Calculated properties

Crystal	Space group	Functional	Result
ZrPtAl	P6̄2m	r2SCAN meta-GGA	rms vibrational amplitude of zirconium in the c direction at 298 K 0.076 Å; u_rms of Zr perpendicular to c at 298 K 0.073 Å; rms vibrational amplitude of platinum in the c direction at 298 K 0.077 Å; u_rms of Pt perpendicular to c at 298 K 0.070 Å; rms vibrational amplitude of aluminum in the c direction at 298 K 0.077 Å; u_rms of Al perpendicular to c at 298 K 0.077 Å
In₂(N₂H₆)F₈·2H₂O	P1̄	r²SCAN+rVV10	RMS atomic displacement (F, a axis, 298 K) 0.162 Å; square root of the b-axis mean-square displacement of F at 298 K 0.147 Å; rms vibrational amplitude of fluorine in the c direction at 298 K 0.130 Å
Na4Mn2O5	Fddd	r²SCAN+U	RMS atomic displacement (O, a axis, 298 K) 0.077 Å; square root of the b-axis mean-square displacement of O at 298 K 0.092 Å; rms vibrational amplitude of oxygen in the c direction at 298 K 0.072 Å
YO(NO₃)	Pcca	r²SCAN+rVV10	RMS atomic displacement (O, a axis, 298 K) 0.108 Å; square root of the b-axis mean-square displacement of O at 298 K 0.102 Å; rms vibrational amplitude of oxygen in the c direction at 298 K 0.110 Å
CaNiAl9	P63/mmc	r2SCAN meta-GGA	rms vibrational amplitude of calcium in the c direction at 298 K 0.105 Å; u_rms of Ca perpendicular to c at 298 K 0.155 Å; rms vibrational amplitude of nickel in the c direction at 298 K 0.067 Å; u_rms of Ni perpendicular to c at 298 K 0.086 Å; rms vibrational amplitude of aluminum in the c direction at 298 K 0.089 Å; u_rms of Al perpendicular to c at 298 K 0.095 Å
Ti₂Pd₂GaBi	I4̄2d	r2SCAN meta-GGA	rms vibrational amplitude of titanium in the c direction at 298 K 0.076 Å; u_rms of Ti perpendicular to c at 298 K 0.078 Å; rms vibrational amplitude of palladium in the c direction at 298 K 0.078 Å; u_rms of Pd perpendicular to c at 298 K 0.077 Å; rms vibrational amplitude of gallium in the c direction at 298 K 0.080 Å; u_rms of Ga perpendicular to c at 298 K 0.085 Å
Y₃BiO₃	C2/m	r2SCAN meta-GGA	RMS atomic displacement (Y, a axis, 298 K) 0.079 Å; square root of the b-axis mean-square displacement of Y at 298 K 0.071 Å; rms vibrational amplitude of yttrium in the c direction at 298 K 0.085 Å; RMS atomic displacement (Bi, a axis, 298 K) 0.081 Å; square root of the b-axis mean-square displacement of Bi at 298 K 0.081 Å; rms vibrational amplitude of bismuth in the c direction at 298 K 0.085 Å
Nd2MgRuO6	P21/c	r2SCAN meta-GGA	RMS atomic displacement (Ru, a axis, 298 K) 0.056 Å; square root of the b-axis mean-square displacement of Ru at 298 K 0.062 Å; rms vibrational amplitude of ruthenium in the c direction at 298 K 0.058 Å; RMS atomic displacement (O, a axis, 298 K) 0.081 Å; square root of the b-axis mean-square displacement of O at 298 K 0.088 Å; rms vibrational amplitude of oxygen in the c direction at 298 K 0.084 Å
Na₂MnGe₂Se₆	I4/mcm	r²SCAN+rVV10	rms vibrational amplitude of selenium in the c direction at 298 K 0.126 Å; u_rms of Se perpendicular to c at 298 K 0.147 Å
CaCr₂Se₄	P2/m	r2SCAN meta-GGA	RMS atomic displacement (Se, a axis, 298 K) 0.085 Å; square root of the b-axis mean-square displacement of Se at 298 K 0.084 Å; rms vibrational amplitude of selenium in the c direction at 298 K 0.091 Å
C₈H₁₀N₄NiO₆S₂	P1̄	r²SCAN+rVV10	RMS atomic displacement (O, a axis, 298 K) 0.141 Å; square root of the b-axis mean-square displacement of O at 298 K 0.137 Å; rms vibrational amplitude of oxygen in the c direction at 298 K 0.112 Å; RMS atomic displacement (N, a axis, 298 K) 0.119 Å; square root of the b-axis mean-square displacement of N at 298 K 0.120 Å; rms vibrational amplitude of nitrogen in the c direction at 298 K 0.096 Å
BaIrIn₂	Cmcm	r2SCAN meta-GGA	RMS atomic displacement (Ba, a axis, 298 K) 0.116 Å; square root of the b-axis mean-square displacement of Ba at 298 K 0.102 Å; rms vibrational amplitude of barium in the c direction at 298 K 0.109 Å; RMS atomic displacement (Ir, a axis, 298 K) 0.093 Å; square root of the b-axis mean-square displacement of Ir at 298 K 0.103 Å; rms vibrational amplitude of iridium in the c direction at 298 K 0.091 Å
K₃Cr₁₁S₁₈	C2/m	r2SCAN meta-GGA	RMS atomic displacement (K, a axis, 298 K) 0.158 Å; square root of the b-axis mean-square displacement of K at 298 K 0.130 Å; rms vibrational amplitude of potassium in the c direction at 298 K 0.187 Å; RMS atomic displacement (Cr, a axis, 298 K) 0.075 Å; square root of the b-axis mean-square displacement of Cr at 298 K 0.071 Å; rms vibrational amplitude of chromium in the c direction at 298 K 0.079 Å
CaPdSi	P2₁/c	r2SCAN meta-GGA	RMS atomic displacement (Si, a axis, 298 K) 0.101 Å; square root of the b-axis mean-square displacement of Si at 298 K 0.096 Å; rms vibrational amplitude of silicon in the c direction at 298 K 0.083 Å
Li₂BeSiO₄	C222₁	r2SCAN meta-GGA	RMS atomic displacement (Li, a axis, 298 K) 0.119 Å; square root of the b-axis mean-square displacement of Li at 298 K 0.105 Å; rms vibrational amplitude of lithium in the c direction at 298 K 0.091 Å; RMS atomic displacement (Be, a axis, 298 K) 0.073 Å; square root of the b-axis mean-square displacement of Be at 298 K 0.075 Å; rms vibrational amplitude of beryllium in the c direction at 298 K 0.073 Å
Mg₁₄NiMnO₁₆	P4/mmm	r²SCAN+U	rms vibrational amplitude of magnesium in the c direction at 298 K 0.064 Å; u_rms of Mg perpendicular to c at 298 K 0.064 Å; rms vibrational amplitude of nickel in the c direction at 298 K 0.058 Å; u_rms of Ni perpendicular to c at 298 K 0.059 Å; rms vibrational amplitude of manganese in the c direction at 298 K 0.059 Å; u_rms of Mn perpendicular to c at 298 K 0.064 Å
Rb₂(H₃PO₄)(SeO₄)	Pc	r2SCAN meta-GGA	RMS atomic displacement (Rb, a axis, 298 K) 0.153 Å; square root of the b-axis mean-square displacement of Rb at 298 K 0.154 Å; rms vibrational amplitude of rubidium in the c direction at 298 K 0.156 Å; RMS atomic displacement (H, a axis, 298 K) 0.195 Å; square root of the b-axis mean-square displacement of H at 298 K 0.178 Å; rms vibrational amplitude of hydrogen in the c direction at 298 K 0.187 Å
laurionite-type Sr(OH)I	-	r2SCAN meta-GGA	RMS atomic displacement (Sr, a axis, 298 K) 0.132 Å; square root of the b-axis mean-square displacement of Sr at 298 K 0.114 Å; rms vibrational amplitude of strontium in the c direction at 298 K 0.154 Å; RMS atomic displacement (O, a axis, 298 K) 0.127 Å; square root of the b-axis mean-square displacement of O at 298 K 0.124 Å; rms vibrational amplitude of oxygen in the c direction at 298 K 0.140 Å
Sr2Zn2O2TeSe	P3m1	r2SCAN meta-GGA	rms vibrational amplitude of tellurium in the c direction at 298 K 0.100 Å; u_rms of Te perpendicular to c at 298 K 0.098 Å; rms vibrational amplitude of selenium in the c direction at 298 K 0.098 Å; u_rms of Se perpendicular to c at 298 K 0.094 Å
orthorhombic Ni₂Si	-	r2SCAN meta-GGA	RMS atomic displacement (Ni, a axis, 298 K) 0.076 Å; square root of the b-axis mean-square displacement of Ni at 298 K 0.073 Å; rms vibrational amplitude of nickel in the c direction at 298 K 0.072 Å; RMS atomic displacement (Si, a axis, 298 K) 0.088 Å; square root of the b-axis mean-square displacement of Si at 298 K 0.065 Å; rms vibrational amplitude of silicon in the c direction at 298 K 0.072 Å
AgCoO₂	P6₃/mmc	r²SCAN+U	rms vibrational amplitude of silver in the c direction at 298 K 0.065 Å; u_rms of Ag perpendicular to c at 298 K 0.080 Å; rms vibrational amplitude of cobalt in the c direction at 298 K 0.058 Å; u_rms of Co perpendicular to c at 298 K 0.052 Å; rms vibrational amplitude of oxygen in the c direction at 298 K 0.066 Å; u_rms of O perpendicular to c at 298 K 0.066 Å
BaSrGe	Pnma	r2SCAN meta-GGA	RMS atomic displacement (Ba, a axis, 298 K) 0.138 Å; square root of the b-axis mean-square displacement of Ba at 298 K 0.155 Å; rms vibrational amplitude of barium in the c direction at 298 K 0.140 Å; RMS atomic displacement (Sr, a axis, 298 K) 0.133 Å; square root of the b-axis mean-square displacement of Sr at 298 K 0.117 Å; rms vibrational amplitude of strontium in the c direction at 298 K 0.125 Å
Zr2O(PO4)2	Cmce	r2SCAN meta-GGA	RMS atomic displacement (O, a axis, 298 K) 0.101 Å; square root of the b-axis mean-square displacement of O at 298 K 0.093 Å; rms vibrational amplitude of oxygen in the c direction at 298 K 0.089 Å
Ba₂NdAlO₅	P2₁	r2SCAN meta-GGA	RMS atomic displacement (Ba, a axis, 298 K) 0.100 Å; square root of the b-axis mean-square displacement of Ba at 298 K 0.121 Å; rms vibrational amplitude of barium in the c direction at 298 K 0.091 Å; RMS atomic displacement (Nd, a axis, 298 K) 0.075 Å; square root of the b-axis mean-square displacement of Nd at 298 K 0.075 Å; rms vibrational amplitude of neodymium in the c direction at 298 K 0.076 Å